Simulation summary

- Y₃RuIn₅ (P6̄2m): DFT (r2SCAN) (remark: metallic, and in good metals electrons carry most of the heat) B/G 1.75, longitudinal sound velocity 4.25 km s⁻¹, transverse wave speed cT 2.42 km s⁻¹, Debye sound velocity vD 2.69 km s⁻¹, θD 277 K, κ_min 0.61 W m⁻¹ K⁻¹
- ordered MnAs₀.₂₅P₀.₇₅ (Pmm2): DFT (r2SCAN) cell volume per atom 15.0 A^3/atom